rhombohedral Al4C3 (R-3m), +3% biaxial strain in the (0001) plane by WC => computed smallest direct gap 1.855 eV